{"compound": "RbCdInCl6", "space_group": "P312", "system": "neutral Cl vacancy, 27-atom cell, from the pure elements", "method": "MACE-MPA-0 (machine-learned potential)", "defect formation enthalpy ΔH_f [eV]": 2.4}
{"compound": "HfTiIr4Zn2", "space_group": "P4/mmm", "system": "neutral Ti-on-Ir antisite, 32-atom cell, from the pure elements", "method": "HSE", "remark": "doubtful: it includes the strain energy of another functional's geometry", "defect formation enthalpy ΔH_f [eV]": 2.1}
{"compound": "scandium gallium aluminum nitride (ScGaAl4N6)", "space_group": "P3m1, no. 156", "system": "v_{Al}⁰ center (site 4 of 4), 36-atom cell, from the pure elements", "method": "PET-OMat-S (machine-learned potential)", "defect formation enthalpy ΔH_f [eV]": 8.6}
{"compound": "Nb2PtGa3", "space_group": "P63/mmc", "system": "neutral Nb vacancy, 36-atom cell, from the pure elements", "method": "MS0", "remark": "doubtful: it includes the strain energy of another functional's geometry", "defect formation enthalpy ΔH_f [eV]": 3.0}
{"compound": "hexagonal GdH3", "space_group": "P-3c1, no. 165", "system": "v_{H}⁰ center (9-fold site), 24-atom cell, Gd-rich", "method": "GGA-PBEsol", "defect formation enthalpy ΔH_f [eV]": 0.1}
{"compound": "Sr2Cu4GeAs3", "space_group": "P-4m2", "system": "neutral As interstitial, 30-atom cell, from the pure elements", "method": "r²SCAN+SOC", "remark": "doubtful: it includes the strain energy of another functional's geometry", "defect formation enthalpy ΔH_f [eV]": 2.9}
{"compound": "Li4Sr3Si2N6", "space_group": "C2/m, no. 12", "system": "v_{Si}⁰ center, 45-atom cell, from the pure elements", "method": "PBEsol+D3", "remark": "doubtful: it includes the strain energy of another functional's geometry", "defect formation enthalpy ΔH_f [eV]": 9.7}
{"compound": "ordered PdGa0.25Al0.75", "space_group": "R3, no. 146", "system": "v_{Pd}⁰ center (13-fold site), 32-atom cell, from the pure elements", "method": "HSE", "remark": "doubtful: it includes the strain energy of another functional's geometry", "defect formation enthalpy ΔH_f [eV]": 2.5}
{"compound": "GaAl6As6Sb", "space_group": "R3m", "system": "neutral H interstitial, 42-atom cell, from the pure elements", "method": "GGA-PBEsol", "remark": "doubtful", "defect formation enthalpy ΔH_f [eV]": 1.7}
{"compound": "Ti3VGe4Si4", "space_group": "C2", "system": "neutral H interstitial, 36-atom cell, from the pure elements", "method": "HSE", "remark": "doubtful: it includes the strain energy of another functional's geometry", "defect formation enthalpy ΔH_f [eV]": 0.6}
{"compound": "LaAlGeO5", "space_group": "C2/c", "system": "neutral O vacancy (next to 2 Al), 32-atom cell, from the pure elements", "method": "AM05", "remark": "doubtful: it includes the strain energy of another functional's geometry", "defect formation enthalpy ΔH_f [eV]": 6.4}
{"compound": "palladium telluride (Pd2Te3)", "space_group": "R-3m, no. 166", "system": "v_{Te}⁰ center (6-fold site), 35-atom cell, Pd-rich", "method": "GGA-PBEsol", "defect formation enthalpy ΔH_f [eV]": 1.2}
{"compound": "yttrium nickel phosphide (YNiP)", "space_group": "P63/mmc, no. 194", "system": "v_{P}⁰ center, 36-atom cell, from the pure elements", "method": "GGA-PBEsol", "defect formation enthalpy ΔH_f [eV]": 4.5}
{"compound": "B3N2As", "space_group": "I-4m2, no. 119", "system": "v_{B}⁰ center (next to 4 N), 30-atom cell, from the pure elements", "method": "GGA-PBEsol", "remark": "doubtful", "defect formation enthalpy ΔH_f [eV]": -0.4}
{"compound": "calcium copper oxide (CaCuO2)", "space_group": "Cmcm, no. 63", "system": "v_{Cu}⁰ center, 32-atom cell, from the pure elements", "method": "GGA-PBEsol", "remark": "doubtful", "defect formation enthalpy ΔH_f [eV]": 0.9}
{"compound": "Cd3Se2Te", "space_group": "I-4m2, no. 119", "system": "O_{i}⁰ center, 30-atom cell, from the pure elements", "method": "GGA-PBEsol", "defect formation enthalpy ΔH_f [eV]": 0.0}